Computed values

## ordered AgThNTe₀.₅Se₀.₅ [R3m]
r2SCAN results
volume: 21.5 Å³ per atom

## GaHfN [Cccm]
r2SCAN results
density: 9.93 g/cm³
energy above competing phases: 71 meV/atom
cohesive energy: 5.87 eV/atom
states at Fermi level: 0.26 per eV per atom

## ScCoPdIn [P4/nmm]
r2SCAN results
volume: 16.4 Å³ per atom

## TaWNi6 [Pmm2], (021) surface, no spin
r2SCAN results
surface energy: 2.72 J/m²

## TaNbS4 [Pmma]
r²SCAN+rVV10 results
largest atomic moment: 0.46 μB
magnetisation: 0.00 T
lead of parallel spins over the best other order: -26 meV per magnetic atom

## YCuS2 [I-42d]
r2SCAN results
shear modulus: 8 GPa
Young's modulus: 24 GPa

## YSc₂Ge [P2₁/m]
r2SCAN results
remark: the magnetic order is undecided
largest atomic moment: 0.37 μB
magnetisation: 0.00 T
size of the spin polarisation at Fermi level: 0.00 %
lead of parallel spins over the best other order: -3 meV per magnetic atom

## Bi₂Sb₂PoTe₂ [R3̄m], start: HSE06
G0W0 from HSE06 with spin-orbit coupling results
margin of the class by G0W0: 0.37 eV
inversion energy by G0W0 (negative if inverted): -0.95 eV
lasting inversion energy by G0W0: -0.37 eV

## monoclinic molybdenum dioxide [P2₁/c]
r²SCANh results
magnetic moment: 0.00 μB per atom

## Cr₂Ga₃Si [C2/m]
r2SCAN results
density: 6.15 g/cm³
energy above competing phases: 112 meV/atom
cohesive energy: 3.40 eV/atom
states at Fermi level: 0.33 per eV per atom

## Al₂RuVO₆ [R32]
r²SCAN+U results
volume: 9.3 Å³ per atom

## YTaVFe3 [R3m]
PBEsol results
magnetic moment: 0.00 μB per atom

## Ta₂Os₃In [P3̄m1]
r2SCAN results
formation energy: -0.16 eV per atom

## lithium manganese sulfate [P2₁/c], (100) surface
r2SCAN results
surface energy: 0.55 J/m²

## LaAlAs₂ [P2₁/c]
r²SCAN+rVV10 results
density: 4.94 g/cm³
cohesive energy: 4.61 eV/atom

## CoBeB [Cc], double counting: fixed, bands: r2scan, kelvin: 600
r²SCAN+DMFT at 600 K with a fixed double counting, paramagnetic results
paramagnet's gap by DMFT: 0.0 eV
mass enhancement by DMFT: 1.23
electronic heat capacity coefficient γ by DMFT, per formula unit: 2.6 mJ/(mol K²)
paramagnet's largest lasting local moment along one axis by DMFT: 0.08 μB
largest instantaneous local moment along one axis by DMFT: 1.32 μB